Calculated properties

With r2SCAN-D4//ωB97X-D3(BJ), we obtain for the gas-phase dissociative electron attachment e⁻ + Sc(vinyl)3 → Sc(vinyl)2⁻ (rearranged) + C2H3 (remark: not checked against measurements) a thermochemical reaction threshold ΔE(0 K) of 2.95 eV.

With ωB97M-V//ωB97X-D3(BJ), we obtain for the gas-phase dissociative electron attachment e⁻ + Te(NH2)(OtBu) → Te(NH2)⁻ + OtBu (remark: not checked against measurements) a thermochemical reaction threshold ΔE(0 K) of 0.81 eV.

With B2GP-PLYP-D3(BJ)//ωB97X-D3(BJ), we obtain for the gas-phase dissociative electron attachment e⁻ + Zr(SiH3)(NMe2)3 → Zr(NMe2)3⁻ + SiH3 (remark: not checked against measurements) a thermochemical reaction threshold ΔE(0 K) of 2.74 eV.

With B2GP-PLYP-D3(BJ)//ωB97X-D3(BJ), we obtain for the gas-phase dissociative ionization e⁻ + Ni(OH)(iPr-amd) → Ni(iPr-amd)⁺ + OH + 2 e⁻ (iPr-amd: N,N'-diisopropylacetamidinato) (remark: not checked against measurements) a thermochemical reaction threshold ΔE(0 K) of 9.73 eV.